First-principles data

MgZnSe2 (Pmc21) by PBEsol+D3 → conduction-band effective mass 0.14 m₀
Sn$_2$Mo$_2$S$_5$Se$_3$ (Cm) by DFT-LDA (remark: doubtful: the gap is so narrow that the bands may be inverted) → conduction-band effective mass 1.38 m₀
Na$_4$Lu$_4$Se$_5$S$_3$ (Cm) by DFT (PBEsol) → conduction-band effective mass 0.46 m₀
LaY$_2$Lu$_3$N$_6$ (C2/m) by r2SCAN meta-GGA (remark: doubtful) → conduction-band effective mass 0.20 m₀
aluminum sulfide (Al$_2$S$_3$) (Cm) by r2SCAN meta-GGA → conduction-band effective mass 0.41 m₀
PdTl$_2$Cl$_6$ (Fm$\bar{3}$m) by r2SCAN meta-GGA → conduction-band effective mass 0.65 m₀
SnPt2Se6 (P-31m), sheet, 1 layer by r2SCAN meta-GGA → conduction-band effective mass 0.59 m₀
Ti$_2$Pd$_2$InBi (I$\bar{4}$2d) by r2SCAN meta-GGA (remark: doubtful) → conduction-band effective mass 0.94 m₀
In$_2$SnMoO$_8$ (Cmmm) by SCAN+rVV10 → conduction-band effective mass 0.62 m₀
PbCd$_3$Se$_2$TeS (Fmm2) by WC → conduction-band effective mass 0.23 m₀
KTlCl$_2$ (R3m) by DFT (PBEsol) → conduction-band effective mass 0.44 m₀
Hf$_2$SSe$_3$ (P2$_1$/m) by OFR2 (remark: doubtful) → conduction-band effective mass 0.53 m₀
Rb$_4$O$_8$I$_3$Cl (Imm2) by r2SCAN meta-GGA → conduction-band effective mass 0.54 m₀
W$_3$Se$_5$S (Cm) by r2SCAN+D3(BJ) (remark: doubtful) → conduction-band effective mass 0.69 m₀
Li$_9$SbAs$_2$ (Immm) by r2SCAN meta-GGA (remark: doubtful) → conduction-band effective mass 0.38 m₀
TlAgMnSnBr$_6$ (R3) by r2SCAN meta-GGA (remark: doubtful) → conduction-band effective mass 0.91 m₀
MgHg2Zn2Se5 (I-4m2) by r2SCAN+D4 → conduction-band effective mass 0.09 m₀
BaAl$_2$Se$_4$ (Cccm) by r2SCAN+D3(BJ) → conduction-band effective mass 0.53 m₀
Cs$_3$RbPd$_2$H$_8$ (P$\bar{4}$) by r2SCAN meta-GGA → conduction-band effective mass 1.10 m₀
Ca$_6$SeTe$_5$ (C2/m) by DFT (PBEsol) (remark: doubtful) → conduction-band effective mass 0.34 m₀
AlBSb$_2$ (I$\bar{4}$2d) by DFT-LDA (remark: doubtful: the gap is so narrow that the bands may be inverted) → conduction-band effective mass 0.25 m₀
La$_2$OSe$_2$ (Cmcm) by vdW-DF-cx → conduction-band effective mass 0.52 m₀
Zn$_4$As$_7$P (P1) by r2SCAN meta-GGA → conduction-band effective mass 0.48 m₀
Ba$_4$PBiO (I4mm) by HISS+SOC → conduction-band effective mass 0.25 m₀